DFT results

crystal & case & theory & remark & result \\
\hline
gaseous AlBr3(C2H4) & name: tribromo(ethylene)aluminium & binary-encounter-Bethe (BEB) theory on Hartree-Fock orbitals with an ωB97M-V threshold & not checked against measurements & maximum total electron ionization cross section σ$_{max}$ 19.0 Å²; electron energy at the peak of the ionisation cross section 64 eV \\
gaseous Hf(MeCp)Me(OMe) & name: methoxo(methyl)(methylcyclopentadienyl)hafnium & binary-encounter-Bethe (BEB) theory on Hartree-Fock orbitals with an ωB97M-V threshold & not checked against measurements; Hartree-Fock's electronic state may differ from DFT's & maximum total electron ionization cross section σ$_{max}$ 25.5 Å²; electron energy at the peak of the ionisation cross section 73 eV \\
gaseous Sb(SH) & name: (sulfanyl)antimony & binary-encounter-Bethe (BEB) theory on Hartree-Fock orbitals with an ωB97M-V threshold & not checked against measurements & maximum total electron ionization cross section σ$_{max}$ 9.18 Å²; electron energy at the peak of the ionisation cross section 53 eV \\
gaseous Sn(nBu)Cl3 & name: butyltrichlorotin & binary-encounter-Bethe (BEB) theory on Hartree-Fock orbitals with an ωB97M-V threshold & not checked against measurements & maximum total electron ionization cross section σ$_{max}$ 22.3 Å²; electron energy at the peak of the ionisation cross section 72 eV \\
gaseous HMe-amd & name: N,N'-dimethylacetamidine & binary-encounter-Bethe (BEB) theory on Hartree-Fock orbitals with an ωB97M-V threshold & - & maximum total electron ionization cross section σ$_{max}$ 14.5 Å² \\
gaseous Zr(OMe)2 & name: dimethoxozirconium & binary-encounter-Bethe (BEB) theory on Hartree-Fock orbitals with an ωB97M-V threshold & not checked against measurements; Hartree-Fock's electronic state may differ from DFT's; a ground state's spin is unsure; spin-contaminated & maximum total electron ionization cross section σ$_{max}$ 14.2 Å²; electron energy at the peak of the ionisation cross section 72 eV \\
gaseous SO & name: sulfur monoxide & binary-encounter-Bethe (BEB) theory on Hartree-Fock orbitals with an ωB97M-V threshold & not checked against measurements & maximum total electron ionization cross section σ$_{max}$ 4.42 Å²; electron energy at the peak of the ionisation cross section 80 eV \\
gaseous AlCl3(AsH3) & name: (arsine)trichloroaluminium & binary-encounter-Bethe (BEB) theory on Hartree-Fock orbitals with an ωB97M-V threshold & not checked against measurements & maximum total electron ionization cross section σ$_{max}$ 16.4 Å²; electron energy at the peak of the ionisation cross section 66 eV \\
gaseous AgH & name: silver monohydride & binary-encounter-Bethe (BEB) theory on Hartree-Fock orbitals with an ωB97M-V threshold & not checked against measurements; Hartree-Fock's electronic state may differ from DFT's & maximum total electron ionization cross section σ$_{max}$ 5.57 Å²; electron energy at the peak of the ionisation cross section 79 eV \\
gaseous BaF & name: barium monofluoride & binary-encounter-Bethe (BEB) theory on Hartree-Fock orbitals with an ωB97M-V threshold & not checked against measurements; too low, as an outer core shell is left out & maximum total electron ionization cross section σ$_{max}$ 7.04 Å²; electron energy at the peak of the ionisation cross section 30 eV \\
gaseous SbMe2(NHMe) & name: dimethyl(methylamido)antimony & binary-encounter-Bethe (BEB) theory on Hartree-Fock orbitals with an ωB97M-V threshold & not checked against measurements & maximum total electron ionization cross section σ$_{max}$ 15.8 Å²; electron energy at the peak of the ionisation cross section 68 eV \\
gaseous TaCl5(C2H4) & name: pentachloro(ethylene)tantalum & binary-encounter-Bethe (BEB) theory on Hartree-Fock orbitals with an ωB97M-V threshold & not checked against measurements; Hartree-Fock's electronic state may differ from DFT's & maximum total electron ionization cross section σ$_{max}$ 23.2 Å²; electron energy at the peak of the ionisation cross section 74 eV \\
gaseous FeI3 & name: iron triiodide & binary-encounter-Bethe (BEB) theory on Hartree-Fock orbitals with an ωB97M-V threshold & not checked against measurements; Hartree-Fock's electronic state may differ from DFT's & maximum total electron ionization cross section σ$_{max}$ 17.6 Å²; electron energy at the peak of the ionisation cross section 56 eV \\
gaseous AlCl(NH3) & name: amminechloroaluminium & binary-encounter-Bethe (BEB) theory on Hartree-Fock orbitals with an ωB97M-V threshold & not checked against measurements & maximum total electron ionization cross section σ$_{max}$ 10.1 Å²; electron energy at the peak of the ionisation cross section 60 eV \\
gaseous InMe3(NHMe2) & name: (dimethylamine)trimethylindium & binary-encounter-Bethe (BEB) theory on Hartree-Fock orbitals with an ωB97M-V threshold & not checked against measurements & maximum total electron ionization cross section σ$_{max}$ 21.6 Å²; electron energy at the peak of the ionisation cross section 74 eV \\
gaseous PF2Cl & name: chlorodifluorophosphine & binary-encounter-Bethe (BEB) theory on Hartree-Fock orbitals with an ωB97M-V threshold & not checked against measurements & maximum total electron ionization cross section σ$_{max}$ 7.23 Å²; electron energy at the peak of the ionisation cross section 90 eV \\
gaseous BH(PH3) & name: hydrido(phosphine)boron & binary-encounter-Bethe (BEB) theory on Hartree-Fock orbitals with an ωB97M-V threshold & not checked against measurements & maximum total electron ionization cross section σ$_{max}$ 7.51 Å²; electron energy at the peak of the ionisation cross section 60 eV \\
gaseous SiH2(nPr) & name: dihydrido(propyl)silicon & binary-encounter-Bethe (BEB) theory on Hartree-Fock orbitals with an ωB97M-V threshold & not checked against measurements & maximum total electron ionization cross section σ$_{max}$ 12.3 Å²; electron energy at the peak of the ionisation cross section 68 eV \\
gaseous LaH2(OH) & name: dihydrido(hydroxo)lanthanum & binary-encounter-Bethe (BEB) theory on Hartree-Fock orbitals with an ωB97M-V threshold & not checked against measurements; Hartree-Fock's electronic state may differ from DFT's & maximum total electron ionization cross section σ$_{max}$ 8.76 Å²; electron energy at the peak of the ionisation cross section 64 eV \\
gaseous SbBr3 & name: antimony tribromide & binary-encounter-Bethe (BEB) theory on Hartree-Fock orbitals with an ωB97M-V threshold & not checked against measurements & maximum total electron ionization cross section σ$_{max}$ 15.7 Å²; electron energy at the peak of the ionisation cross section 60 eV \\
gaseous InHFCl & name: chlorofluorohydridoindium & binary-encounter-Bethe (BEB) theory on Hartree-Fock orbitals with an ωB97M-V threshold & not checked against measurements & maximum total electron ionization cross section σ$_{max}$ 7.87 Å²; electron energy at the peak of the ionisation cross section 86 eV \\
gaseous B2H6 & name: diborane & binary-encounter-Bethe (BEB) theory on Hartree-Fock orbitals with an ωB97M-V threshold & not checked against measurements & maximum total electron ionization cross section σ$_{max}$ 5.91 Å²; electron energy at the peak of the ionisation cross section 69 eV \\
gaseous HfH3(SH) & name: trihydrido(sulfanyl)hafnium & binary-encounter-Bethe (BEB) theory on Hartree-Fock orbitals with an ωB97M-V threshold & not checked against measurements; Hartree-Fock's electronic state may differ from DFT's & maximum total electron ionization cross section σ$_{max}$ 9.58 Å²; electron energy at the peak of the ionisation cross section 62 eV \\
gaseous Mo(PhEt)(CO)2 & name: dicarbonyl(ethylbenzene)molybdenum & binary-encounter-Bethe (BEB) theory on Hartree-Fock orbitals with an ωB97M-V threshold & not checked against measurements; Hartree-Fock's electronic state may differ from DFT's & maximum total electron ionization cross section σ$_{max}$ 28.8 Å²; electron energy at the peak of the ionisation cross section 77 eV \\
gaseous BMe(OH)2 & name: dihydroxy(methyl)borane & binary-encounter-Bethe (BEB) theory on Hartree-Fock orbitals with an ωB97M-V threshold & not checked against measurements & maximum total electron ionization cross section σ$_{max}$ 7.78 Å²; electron energy at the peak of the ionisation cross section 88 eV \\
gaseous SnS & name: tin monosulfide & binary-encounter-Bethe (BEB) theory on Hartree-Fock orbitals with an ωB97M-V threshold & - & maximum total electron ionization cross section σ$_{max}$ 9.15 Å² \\
gaseous NF & name: nitrogen monofluoride & binary-encounter-Bethe (BEB) theory on Hartree-Fock orbitals with an ωB97M-V threshold & not checked against measurements & maximum total electron ionization cross section σ$_{max}$ 2.59 Å²; electron energy at the peak of the ionisation cross section 112 eV \\
gaseous CO2 & name: carbon dioxide & binary-encounter-Bethe (BEB) theory on Hartree-Fock orbitals with an ωB97M-V threshold & - & maximum total electron ionization cross section σ$_{max}$ 3.76 Å² \\
gaseous Hf(OH)4 & name: tetrahydroxohafnium & binary-encounter-Bethe (BEB) theory on Hartree-Fock orbitals with an ωB97M-V threshold & not checked against measurements; Hartree-Fock's electronic state may differ from DFT's & maximum total electron ionization cross section σ$_{max}$ 11.1 Å²; electron energy at the peak of the ionisation cross section 94 eV \\
gaseous PbOCl & name: chlorooxolead & binary-encounter-Bethe (BEB) theory on Hartree-Fock orbitals with an ωB97M-V threshold & not checked against measurements; too low, as an outer core shell is left out & maximum total electron ionization cross section σ$_{max}$ 8.18 Å²; electron energy at the peak of the ionisation cross section 70 eV \\
gaseous CoCp(CO)(PH3) & name: carbonyl(cyclopentadienyl)(phosphine)cobalt & binary-encounter-Bethe (BEB) theory on Hartree-Fock orbitals with an ωB97M-V threshold & not checked against measurements; its ionization threshold is unsure; Hartree-Fock's electronic state may differ from DFT's & maximum total electron ionization cross section σ$_{max}$ 20.4 Å²; electron energy at the peak of the ionisation cross section 83 eV \\
gaseous Zr(CH2tBu)Cl3 & name: trichloro(neopentyl)zirconium & binary-encounter-Bethe (BEB) theory on Hartree-Fock orbitals with an ωB97M-V threshold & not checked against measurements; Hartree-Fock's electronic state may differ from DFT's & maximum total electron ionization cross section σ$_{max}$ 25.3 Å²; electron energy at the peak of the ionisation cross section 74 eV \\